Simulation summary

When YTiNbIr2 in I-4m2 is calculated with r²SCAN+SOC, the density of states within about 0.2 eV of the Fermi level is 0.666 states/eV per atom. When the (11-20) ordered RhZn2Ge0.5Si0.5 surface in P-6m2 (slab thickness = 6.1 Å) is calculated with HSE06, the calculated band gap is 0.00 eV. When the (110) Ca3SnSe4 surface in P4/mmm (slab thickness = 11.8 Å) is calculated with PBEsol, the electron affinity is 2.75 eV. When the (10-11) surface of AgCu8 in R-3 (15.1 Å film) is calculated with PBEsol, the surface energy is 1.91 J/m². We ran LDA on an iron atom occupying a manganese lattice site in a sheet of manganese disulfide (dopant: Fe, 8.33%) and found that its work function is 5.78 eV. When SnTa2S6 in P-1 is calculated with SOGGA, the calculated band gap is 0.00 eV. When a 2D sheet of Ti2TeSe6 in C2/m (layer count 1) is calculated with rVV10 (remark: doubtful: the gap is so narrow that the bands may be inverted), the hole mass (harmonic mean over directions) is 0.735 m_e. We ran r2SCAN on the (110) surface of Ti3Ge in Cmcm (10.0 Å film) and found that its mean distance to the nearest neighbour is 2.629 Å, its distance between the film's outermost nuclei is 8.315 Å and its shortest distance between two atoms is 2.500 Å. We ran r2SCAN on HfPtAl in P-62m and found that its formation energy is -1.13 eV per atom. We ran HSE06 on 8H-zinc sulfide and found that its calculated widest gap near the Fermi level is 3.307 eV and its calculated gap between filled and empty levels is 3.307 eV. As measured, ZnS (P63mc) has a band gap of 3.83 eV (8H). We ran PBEsol on the (100) Fe4Pd4Ni surface in I4/mmm (slab thickness = 8.0 Å) and found that its mean distance to the nearest neighbour is 2.523 Å, its distance between the film's outermost nuclei is 6.666 Å and its shortest distance between two atoms is 2.404 Å. We ran N12 on Ti3Mo2 in R-3m and found that its density of states within about 0.2 eV of the Fermi level is 1.348 states/eV per atom.